Simulation summary

Ir2As3N [P2_1, No. 4], on the lattice of Ir2P3N by HSE03 -> calculated smallest direct gap 1.066 eV
BaNiCu2 [R3m] by r2SCAN -> density of states within about 0.2 eV of the Fermi level 0.548 states/eV per atom, mean Fermi velocity 5.055 10⁵ m/s
PbZn5Te6 [P3m1, No. 156] by GLLB-SC -> hole mass (harmonic mean over directions) 0.368 m_e
chalcopyrite magnesium silicon diphosphide, -3% uniaxial strain along [110] by LAK -> hole mass (harmonic mean over directions) 0.438 m_e
RuPd5 [C2/m, No. 12], +1.6% uniaxial strain along [100] by HSE06 -> calculated band gap 0.00 eV
FeRh2Al3 [P4/mmm, No. 123] by MACE-MPA-0 (machine-learned potential) -> formation energy -0.86 eV per atom
Co15AgSn4 [P4/mmm, No. 123] by PBEsol -> formation energy 0.16 eV per atom
C4Cl6 [C2/m, No. 12], at 1.5 GPa by HSE06+D3 (remark: doubtful: two programs disagree under rVV10) -> mean electron effective mass 1.26 electron masses
W3InO9 [P6mm, No. 183] by PBEsol -> formation energy -2.08 eV per atom
ordered Pt2CdIn0.5Ga0.5 [P4/mmm, No. 123] by r2SCAN -> density of states within about 0.4 eV of the Fermi level 0.306 states/eV per atom
TaNbMo2 [Pmmm] by r2SCAN -> volume 16.7 Å³ per atom
CuGa2SbS2 [I-4m2, No. 119] by PET-MAD-S 1.6 (machine-learned potential) -> lowest optical phonon at the zone centre (negative if imaginary) 66.50 cm⁻¹